Computed values

When Si2TaTi3 (#42) is calculated with PBEsol, the enthalpy of formation is -0.7 eV/atom.
When HgPb4Te5 (#139) is calculated with r2SCAN, the enthalpy of formation is -0.4 eV/atom.
When CCd2Ti6 (#225) is calculated with MACE-MPA-0 (machine-learned potential), the enthalpy of formation is -0.2 eV/atom.
When La2MgO5Sr (#71) is calculated with rSCAN, the enthalpy of formation is -3.3 eV/atom.
When CoMo3Pt4 (#35) is calculated with PBEsol, the enthalpy of formation is -0.2 eV/atom.
When CuMnReTa4W (#25) is calculated with r2SCAN, the enthalpy of formation is -0.1 eV/atom.
We ran r2SCAN on AlCl4GaHg2 (#8) and found that its enthalpy of formation is -1.1 eV/atom.
When AlLuO3 (#160) is calculated with SevenNet-0+D3(BJ) (machine-learned potential), the enthalpy of formation is -3.3 eV/atom.
When Mo2S8SnTa (#38) is calculated with HSE06+D3(BJ) (remark: doubtful: it includes the strain energy of another functional's geometry), the enthalpy of formation is -0.7 eV/atom.
When HfSe5Te5W4 (#156) is calculated with rev-vdW-DF2, the enthalpy of formation is -0.2 eV/atom.
When ScTaMoIr (F-43m) is calculated with r2SCAN, the enthalpy of formation is -0.5 eV/atom.
When Au2PbSn3 (#132) is calculated with GAM, the enthalpy of formation is 0.0 eV/atom.
We ran r²SCAN+rVV10 on In2Sn2Te5 (#156) (P3m1 atomic arrangement with 36% mixed pairs) and found that its enthalpy of formation is -0.3 eV/atom.
We ran PET-MAD-S 1.6 (machine-learned potential) on Pb6S5Se4Sn4Te (#6) and found that its enthalpy of formation is -0.6 eV/atom.
We ran HSE06 on Y3RhPd2Ga3 (P-62m) (remark: doubtful: it includes the strain energy of another functional's geometry) and found that its enthalpy of formation is -1.0 eV/atom.
When GePb4Sn (#164) is calculated with MS1, the enthalpy of formation is 0.2 eV/atom.